First-principles data

skutterudite CeRu4Sb12 | GGA-PBEsol | heat of formation: -0.3 eV atom⁻¹
Pt3 S8 Ti1 (P-3m1) | HSE06+D3(BJ) (remark: doubtful: it includes the strain energy of another functional's geometry) | heat of formation: -0.8 eV atom⁻¹
O7 Sc2 Ti2 (Fd-3m) | BLYP (remark: doubtful: it includes the strain energy of another functional's geometry) | heat of formation: -3.4 eV atom⁻¹
thortveitite-type cobalt(II) pyrophosphate | GGA-PBEsol | heat of formation: -1.7 eV atom⁻¹
In1 S3 Sc3 Se3 (R3) | DFT-LDA (remark: doubtful: it includes the strain energy of another functional's geometry) | heat of formation: -1.5 eV atom⁻¹
ordered Zr0.5Ti2.5O4 (Cmmm) | HSE06 hybrid DFT (remark: doubtful: it includes the strain energy of another functional's geometry) | heat of formation: -2.9 eV atom⁻¹
Ag1 Al1 Ru3 W3 (Pmm2) | GGA-PBEsol | heat of formation: 0.3 eV atom⁻¹
Co7 Fe2 Ni3 (Cm) | BEEF-vdW (remark: doubtful: it includes the strain energy of another functional's geometry) | heat of formation: 0.0 eV atom⁻¹